According to DFT-r2SCAN, MgCdZnTe2Se [C2] has a density of 4.927 g/cm3, an average nearest-neighbor distance of 2.619 Å, an a-axis lattice constant of 6.208 Å, a b of 18.77 Å, a unit-cell parameter c of 6.205 Å and an angle between the a and c axes of the conventional cell of 90.08 °.
According to HSE06+D3, γ-gallium(II) selenide (+1.6% uniaxial strain along [11-20], other dimensions held) has a frequency of the lowest Γ-point optical mode (negative values denote imaginary frequencies) of 58.27 cm-1.
According to DFT-HSE06, Ca2SiTe4 [I-42m] has a calculated lowest direct band-gap energy E_dir of 2.285 eV.
According to DFT-r2SCAN, CaCu2As2 [P-3m1] has an a-axis lattice constant of 3.960 Å, a unit-cell parameter c of 7.033 Å, a density of 5.511 g/cm3 and an average nearest-neighbor distance of 2.513 Å.
At the GLLB-SC level, Cs2PdC2 [P-3m1] shows a calculated bandgap of 3.66 eV.
According to DFT-PBEsol, VAlO2 [R-3m] has a bulk modulus B0 of 186 GPa.
According to DFT (LDA), Ti2ZnSn [P4/mmm] (remark: without LO-TO splitting) has a highest-frequency Γ mode without LO–TO splitting of 301 cm-1.
According to DFT-PBEsol, Au5InF8 [I-4m2] has a calculated bandgap of 0.00 eV.
At the r2SCAN+rVV10 level, Al2NiSi [P6_3/mmc] shows a DOS near EF (about ±0.2 eV) of 0.477 states/eV per atom.
At the DFT-HSE06 level, Al4N3P [Cm] shows a calculated lowest direct band-gap energy E_dir of 1.358 eV.
According to LAK, NbRuIrCu [Pmmm] has a DOS near EF (about ±0.2 eV) of 0.892 states/eV per atom and an average Fermi velocity of 2.904 10⁵ m/s.
At the PET-OMat-S (machine-learned potential) level, MoRu7 [Cmm2] shows a volume per atom of 14.0 Å³ per atom.
At the DFT-HSE06 level, quaternary Heusler MnCoNiSn (+0.5% biaxial strain in the (001) plane) shows a calculated bandgap of 0.00 eV.
According to DFT-HSE06, Li2HgSiS2Se2 [C2] has a calculated lowest direct band-gap energy E_dir of 2.587 eV.
At the TASK level, Na3UO4 [I4/mmm] shows an electron effective mass of 2.62 m0.
At the GAM level, Cd2STe [P3m1] shows a frequency of the lowest Γ-point optical mode (negative values denote imaginary frequencies) of 26.08 cm-1.
According to SCAN, Ga2B2P3Sb [R3m] has a mh* (harmonic average over directions) of 0.234 m0.
According to WC, cubic Cs2NaAlF6 (-2% biaxial strain in the (001) plane) has a calculated lowest direct band-gap energy E_dir of 6.831 eV.
At the SCAN+rVV10 level, CoPt2NiSi2 [R3m] shows a DOS near EF (about ±0.2 eV) of 0.337 states/eV per atom.
According to DFT-r2SCAN, La4Rh4PbSi3 [I4mm] has a frequency of the lowest Γ-point optical mode (negative values denote imaginary frequencies) of 67.08 cm-1.
According to r2SCANh, erbium aluminate (ErAlO3) [R-3c] has a calculated bandgap of 4.57 eV.
According to DFT-HSE06, LaAuZn2 [R3m] (remark: doubtful: it includes the strain energy of another functional's geometry) has a formation energy per atom of -0.46 eV atom⁻¹.
According to SG4, V2CGe [R-3m] has a volume per atom of 11.8 Å³ per atom.
At the DFT-r2SCAN level, CuAl2PS2 [I-4m2] shows a volume per atom of 19.1 Å³ per atom.